| crystal | symmetry | system | theory | remark | binding energy to the dislocation in charge state +2 (positive = attractive) [eV] |
|---|---|---|---|---|---|
| SiC | F-43m | V_C at an undissociated perfect screw dislocation, Burgers vector 1/2⟨110⟩, line along ⟨110⟩, core structure: glide set, reconstructed with a double period, one defect per 12.3 Å of line | dielectric-dependent r²SCAN hybrid on r²SCAN geometries | the same calculation in r2SCAN missed its lab check in Si; may include the metastable core's own relaxation | 2.38 |